HSE06 predicts that tetragonal Hf3GeO8 (I-42m, tetragonal) has a theoretical largest gap near E_F of 6.367 eV and a theoretical HOMO-LUMO energy gap ΔE_HL of 6.367 eV. r2SCAN+rVV10 gives a (10-11)-oriented surface of rhombohedral intermetallic Co2PtNi2 (R-3m, rhombohedral) (6.7 Å thick film) a net magnetic moment μ of 1.18 μB/atom.